First-principles data

* hydrogen interstitial defect in a-In-Ga-O, In/Ga = 3/1, mean of the values at the individual sites: HSE06 (relaxed in HSE06) (remark: a learned potential made the glass; not checked against measurements; some of its traps are shallow in r2SCAN, and may ionise in a larger cell) energy of a hydroxyl group with two neighbouring trapped electrons, referenced to the hydride (net charge -1) -0.54 eV
* 4H-SiC, O_C-F_i complex, 4H polytype, charge 0, spin 1/2, on the quasi-cubic site of C, about Cs symmetry, nucleus: Si with 4 C at 1.88 to 1.89 Å, 5.0 Å from the atom with the most spin, mean of 2 alike: HSE (remark: the isotropic part lacks core polarization) isotropic HFCC of ²⁹Si -23.5 MHz, anisotropic part b of the silicon-29 hyperfine interaction (where A∥ = a + 2b) -0.81 MHz
* body-centered cubic Nb, diffusion of interstitial hydrogen, path: the lowest for long-range travel: r²SCAN (remark: an unconfirmed saddle; the same calculation in PBEsol missed its lab check) lowest principal component of the activation elastic dipole tensor, transition state minus the orientation average of the ground state (positive if the crystal expands) -2.0 eV, second-largest eigenvalue of the migration dipole tensor P_sad − ⟨Pgs⟩, ground state averaged over its orientations, positive sign for dilation -1.0 eV, largest principal value of the saddle-point elastic dipole tensor relative to the orientationally averaged ground-state dipole tensor (positive for lattice expansion) 3.0 eV
* β-Ga2O3 (C2/m) with Sb on 4.17% of the Ga sites (1.6×10²¹ cm⁻³), periodic array of neutral dopants, site beside 6 O, at the undoped r2SCAN lattice, site symmetry m, no spin-orbit coupling: HSE06 on r2SCAN geometries (remark: not checked against measurements) computed Eg (undoped host) 4.149 eV